Computed values

1. rhombohedral WSTe (R3m), nanosheet, 2-layer-thick film: r2SCAN+D3(BJ) (remark: doubtful) average electron effective mass 0.44 m0
2. monoclinic ordered InTe0.5Se0.5 (Cm), nanosheet, 2-layer-thick film: rVV10 average electron effective mass 0.35 m0
3. orthorhombic GaAlBAs3 (Imm2): HSE06 (remark: doubtful) average electron effective mass 0.35 m0
4. tetragonal Ba4PBiO (I4mm): PBEsol average electron effective mass 0.18 m0
5. triclinic RbSnTe2S (P-1): PBEsol average electron effective mass 0.31 m0
6. tetragonal ordered CdSe0.5Te0.5 (I-42d): TASK average electron effective mass 0.13 m0
7. monoclinic MgMnBi2S4Br2 (C2/m): PBEsol+U (remark: not the ground state) average electron effective mass 0.39 m0
8. Sr3GeO (Pnma): PBEsol average electron effective mass 0.12 m0
9. trigonal Mg2Ga2S5 (P-3m1), nanosheet, 1L nanosheet: LDA average electron effective mass 0.19 m0
10. orthorhombic Rb3TlTa2S2Br10 (Pmm2): PBEsol average electron effective mass 1.04 m0
11. tetragonal Cs2MgMnF6 (P4/mmm): PBEsol+U average electron effective mass 0.43 m0
12. orthorhombic AlGaTe5 (Cmc21): r2SCAN+rVV10 (remark: doubtful: two programs disagree under rev-vdW-DF2) average electron effective mass 0.28 m0